First-principles data

Mo(110), with half a layer of O in threefold hollows (2×1), surface Mo atom (bonded to 10 Mo, and to O of the adsorbate; 1.2 Å below the adsorbate-free surface's top heavy atom) beside reacted 2,2,6,6-tetramethyl-3,5-heptanedione (enol) (split into C11H19O2 (on Mo) and H (on O)), coverage 0.55 per nm²
functional: RPBE ΔSCF on r2SCAN+rVV10 geometries
remark: its lab check passed, but had no case like this; other products may be lower
Mo 3d5/2 binding energy (referenced to the Fermi level, calibrated to one measured line): 227.69 eV
ΔEB(Mo 3d5/2) relative to the substrate line: -0.20 eV